Computed values

DD-RSH-CAM run on B-tantalum pentoxide, Cd-for-Ta substitution (Cd_Ta) (remark: a charge may not be stable) finished: ε(3+/2+) − E_v = 1.51 eV, E_c − ε(3+/2+) = 4.14 eV, ε(2+/1+) − E_v = 1.65 eV, E_c − ε(2+/1+) = 4.00 eV
LAK on r2SCAN geometries run on amorphous InGaZnO₄, O atom (bonded to 3 In; 3.29 Å from the defect) at interstitial H (charge -1; as H on metal; nearest metals In at 1.9 Å, In at 2.0 Å, Ga at 3.2 Å, Ga at 3.3 Å and Ga at 3.4 Å) (remark: such values missed their lab check; a learned potential made the glass; usually not the lowest form at this charge; includes a lasting rearrangement of the glass) finished: NQCC C_Q for ¹⁷O = 4.48 MHz
PBE0-D3(BJ)//ωB97X-D3(BJ) run on gas-phase EI fragmentation pathway FCN + e⁻ → CF + N⁺ + 2e⁻, parent molecule: cyanogen fluoride finished: reaction threshold energy from thermochemistry at 0 K = 21.97 eV
transition-state theory on r2SCAN-D4//PBE0-D3(BJ) with Lindemann falloff run on gas-phase reaction SiH3N(C(CH3)(NCH(CH3)2))(CH(CH3)2) → CH3CH(CH3)NC(CH3)NC(CH3)CH3 + SiH4 (remark: the same calculation in ωB97M-V missed its lab check on main-group rates) finished: log10(k_uni/s⁻¹) at 300 °C, 100 Pa N₂ buffer gas = -5.7
r2SCAN+rVV10 run on freestanding Hf₀.₅Zr₀.₅O₂ membrane with (-101) faces and 8 cation layers, derived from the monoclinic P21/c polymorph, cations ordered in alternating Hf and Zr planes, 1 NH₃ per surface, in-plane cell area 35 Å² (remark: not checked against measurements) finished: eff. coordination no., cation layer 1 from the surface, avg. of both faces = 5.5, eff. coordination no., cation layer 2 from the surface, avg. of both faces = 6.8, eff. coordination no., cation layer 3 from the surface, avg. of both faces = 6.7, eff. coordination no., cation layer 4 from the surface, avg. of both faces = 6.8
r2SCAN+rVV10 run on amorphous Al₂O₃ with 7.2 OH per 100 Å² of surface, reaction O-H* + MoOF4 → O-MoOF3* + HF, slab cell with a surface area of 1.11 nm² (remark: not checked against measurements; one patch of a glass that a learned potential made; other bonds change too; the slab has a lower form) finished: reaction energy to the adsorbed products, relative to the separated reactants = -1.60 eV, reaction energy including product desorption, relative to the separated reactants = -1.12 eV, gaseous product desorption energy = 0.48 eV
DFT-r2SCAN run on hcp Ru [P63/mmc], Pt on Ru's site (remark: the same calculation in PBEsol missed its lab check) finished: trace of the relaxation volume tensor = 1.6 Å³, biaxial strain coefficient of the formation energy, (001) plane, tensile strain positive = -38 meV/%, formation energy change per unit tensile strain under [100] uniaxial stress = -14 meV/%
DFT-HSE06 run on silicon, substitutional Co (Co_Si), chemical potentials referenced to the elemental phases (remark: a hybrid suits this metal reservoir poorly; not checked against measurements) finished: formation energy with the Fermi level at midgap = 2.10 eV, defect charge state q (E_F at midgap) = 0.00 e, ΔE_f(q = +1) with the Fermi energy at the VBM = 1.97 eV, ΔE_f(q = 0) with the Fermi energy at the VBM = 2.10 eV, ΔE_f(q = -1) with the Fermi energy at the VBM = 2.87 eV
ωB97M-V//ωB97X-D3(BJ) run on gas-phase dissociative ionization e⁻ + BH(OMe) → B(OMe) + H⁺ + 2 e⁻ (remark: not checked against measurements) finished: reaction threshold energy from thermochemistry at 0 K = 15.68 eV
harmonic transition-state theory on optB88-vdW//rev-vdW-DF2 run on SiH₂CH₃* → SiHCH₃* + H* on W(110) (remark: the same calculation in rev-vdW-DF2 missed its lab check on barriers) finished: lg(k_rev/s⁻¹) at 300 °C, site-normalised, unit coverages = 9.3
rev-vdW-DF2 run on *CH₃CHCH → *CH₂CHCH + *H on TaSi₂(10-12) (Si-terminated) (remark: this method missed its lab check) finished: activation energy from the adsorbed reactant = 1.30 eV
RPBE run on Cu self-adatom on Cu(111) with 25 at.% Al in the outermost layer (remark: the same calculation in r2SCAN+rVV10 missed its lab check on metal adatoms; the added element's arrangement is assumed) finished: adatom binding energy relative to the free atom (negative = bound) = -2.342 eV
B2GP-PLYP-D3(BJ)//ωB97X-D3(BJ) run on the gas-phase dissociative ionization e⁻ + C6H5Br → C6H4Br⁺ (SMILES Brc1[c]cccc1) + H + 2 e⁻, parent molecule: bromobenzene (remark: this method's mean absolute error is over its lab check's limit) finished: reaction threshold energy from thermochemistry at 0 K = 13.32 eV
r2SCAN+rVV10 run on sp²-bonded amorphous BN, one HF molecule, saddle-point configuration at one amorphous cell's B9N9 ring bottleneck, nearest atom 2.15 Å from the center in the gas-free matrix, minimum penetrant–matrix distance H–N 1.45 Å (remark: the glass is a bond-switching model; for the intact gas, which may also react with the glass) finished: sum of the net Bader charges of the molecule's atoms = -0.10 e, bond length r of the molecule = 0.979 Å, maximum atomic displacement of the glass = 0.29 Å, strain energy stored in the glass = 0.30 eV
DFT-r2SCAN run on iridium [No. 225], freestanding [110]-oriented nanowire, 1.24 nm in diameter,, 23 atoms in one repeat length (remark: magnetic here, unlike the bulk, perhaps spuriously) finished: average bond length change upon relaxation from the ideal cut = -1.3 %, maximum transverse internuclear separation d_max in the wire = 11.5 Å
HISS run on N-for-O substitution in amorphous In-Ga oxide with 1 In to every 1 Ga, at the oxygen site bound to gallium at 1.88 and 1.90 Å and to indium at 2.18 Å before defect formation (remark: a learned potential made the glass; not checked against measurements, and a related check on crystals missed; a single hole may be bound too weakly; one site in one model; may include the glass's own relaxation) finished: E_c − ε(1+/0) = 0.38 eV, E_c − ε(0/1-) = 1.27 eV, ε(1+/0) − E_v = 3.16 eV, ε(0/1-) − E_v = 2.27 eV
DD-r2SCAN run on anatase TiO2 [I41/amd], Bi on Ti's site, in its lowest form at each charge (remark: not checked against measurements) finished: elastic dipole P at charge +1, Fermi level at the valence band maximum, with P_ij = P δ_ij (positive for expansion of the host) = 15.0 eV
harmonic transition-state theory on r2SCAN+rVV10//rev-vdW-DF2 run on the reaction AlH3Br* → AlH2Br* + H* on Al-terminated γ-TiAl(110) (remark: the same calculation in rev-vdW-DF2 missed its lab check on barriers; a bond is so stretched that an adsorbate may be little more than its pieces; the slab's lower magnetic state isn't used) finished: log₁₀ of the forward rate constant k_f (s⁻¹) at 200 °C = 12.2, log₁₀ of the forward rate constant k_f (s⁻¹) at 300 °C = 12.4, log₁₀ of the forward rate constant k_f (s⁻¹) at 400 °C = 12.5, lg(k_rev/s⁻¹) at 300 °C, site-normalised, unit coverages = 9.8
HSE06-D3(BJ)//r2SCAN+rVV10 run on amorphous SiO2 with 4.1 OH per nm², reaction O-H* + Hf(NMe2)4 → O-Hf(NMe2)3* + HNMe2 (Hf(NMe2)4 = tetrakis(dimethylamido)hafnium) at a full inhibitor layer of butyltrihydroxysilane (bound by Si(nBu)(OH)3 + H* → SiC4H11O2* + H2O; 2.8 per nm²), less one molecule per cell,, 1.45 nm² cell (remark: not checked against measurements; one patch of a glass that a learned potential made; the slab has a lower form) finished: reaction energy to the adsorbed products, relative to the separated reactants = -2.54 eV, reaction energy including product desorption, relative to the separated reactants = -1.91 eV
scalar-relativistic ωB97M-V run on an isolated pair of neutral Ne and Pt atoms, lowest electronic state found, head-on collision, by centre-of-mass energy (remark: not checked against measurements) finished: closest-approach distance at 300 eV = 0.740 Å, closest-approach distance at 1000 eV = 0.524 Å, closest-approach distance at 3000 eV = 0.3585 Å
PBEsol on r2SCAN geometries run on Al3Sc [Pm-3m], Mn on Al's site at the antiphase boundary on (111), with a shift of 1/2[1-10] (remark: not checked against measurements) finished: segregation energy at the site closest to the fault plane (negative = bound) = 0.083 eV, E_seg at the most stable site near the fault, negative for binding = -0.395 eV
PBEsol on rescaled r2SCAN geometries run on titanium disilicide [No. 70], free-standing (001) nanofilm (thickness 1.07 nm), a < b < c setting, 5 atomic layers thick, ordered H adlayer on the top surface at 5.1 atoms/nm², T = 300 K, transport along [100] (remark: not checked against measurements) finished: conductance per unit width in the ballistic limit = 5.52 G₀/nm, ballistic conductance normalised to cross-sectional area = 0.403 ×10¹⁵ S/m², ratio of ballistic conductance per cross-sectional area to that of the bulk = 0.599, bulk-normalized conductivity (CRTA, same τ as bulk) = 0.388
scalar-relativistic CCSD(T) run on pair of neutral B and F atoms in vacuum, energies in the center-of-mass system, classical scattering by the repulsive branch of the lowest state identified (remark: not checked against measurements) finished: diffusion cross section at 100 eV = 1.15 Å², diffusion cross section at 300 eV = 0.621 Å², diffusion cross section at 1000 eV = 0.219 Å², diffusion cross section at 3000 eV = 0.0709 Å²
PBE0-D3(BJ)//ωB97M-V run on the gas-phase reaction WCl6 + SiH4 → WHCl5 + SiH3Cl (remark: not checked against measurements) finished: Δ‡H (one step, 298 K, from separated reactants) = 91.4 kJ/mol
DFT-PBEsol run on rutile TiO₂ codoped with 1 Zn_Ti and 2 Ta_Ti per 8 f.u., Imm2 symmetry, lowest in energy of the configurations tested, relaxed at zero stress, axes as in ideal rutile (a ≤ b) (remark: the same calculation in PBEsol on the r2SCAN+rVV10 structure missed its lab check) finished: ε_∞ along a = 6.59, relative permittivity at optical frequencies for E ∥ b = 6.59, cc component of the high-frequency dielectric tensor ε_∞ = 7.37
PBEsol on r2SCAN geometries run on interstitial Cd in amorphous SiO₂, charge state 0, averaged over cells (remark: not checked against measurements; a learned potential made the glass) finished: overall barrier to travel 10 Å from the most stable position = 1.20 eV
HSE06 on r2SCAN+rVV10 geometries run on polar o-ZrO₂ with 6.25% of the cations replaced by Ge, (001)-oriented film at -1% biaxial strain, single Zr₃₀Ge₂O₆₄ special quasirandom structure, lowest unconstrained polarization-switching path found for 32 formula units (remark: not checked against measurements; the path passes a structure below both polar states) finished: transition-state energy for polarization switching, relative to the initial polar state = 5.2 meV per formula unit
ωB97M-V//ωB97X-D3(BJ) run on gaseous AlOBr, name: bromooxoaluminium finished: O 2p component of the MO emptied upon vertical ionization = 87 %, Al 3p component of the MO emptied upon vertical ionization = 9 %, RMS radius of the orbital vacated by vertical ionization = 1.1 Å
DFT-PBEsol run on GaN(0001) slab with its topmost Ga atoms present as 75% Ga–NH₂ and 25% Ga–NH₃, band of the N-H stretch of hydrogen-bonded NH3 bonded to Ga (the 3rd highest in wavenumber of 3 such; 3 modes per cell), A_cell = 1.0 nm² (remark: not checked against measurements; the slab has an unscreened polarization field; rough, from few k-points) finished: IR band intensity per simulation cell (sum over both field directions parallel to the surface) = 3900 km/mol
LDA on r2SCAN+rVV10 geometries run on free-standing (101)-oriented film of polar orthorhombic HfO₂ (Pmn21, 6 cation layers thick), bare slab, face polarity assigned from the unrelaxed cut, indices in the 3.4 × 5.1 × 3.8 Å basis (remark: not checked against measurements; the film left that phase as it relaxed, and what it became depends on the search) finished: slab energy in excess of the bulk crystal divided by the total area of both surfaces = 1.608 J/m2, energy with respect to the bulk monoclinic (P21/c) phase = 538.1 meV per cation, vacuum level offset ΔE_vac (positive polar face minus negative polar face) = 0.00 eV
ωB97X-D3(BJ) run on gaseous MnCl(CO)3⁺, sextet, cation of: tricarbonylchloromanganese finished: zero point energy (ZPE) = 0.606 eV, lowest harmonic vibrational wavenumber = 33 cm-1, highest harmonic vibrational frequency = 2345 cm-1
DFT-r2SCAN run on ZrO₂ in the polar orthorhombic Pca2_1 phase, (011)-oriented film, -1% biaxial strain (remark: not checked against measurements) finished: average clamped static dielectric constant = 25.0, ε_⊥ (static, normal to the film plane, fixed strain) = 27.1, tr(ε_∞)/3 = 5.05, κ along the long axis a (static, fixed strain) = 21.2, static dielectric tensor component ε_22 at constant strain = 27.2, static k value along the polar c axis at fixed strain = 26.7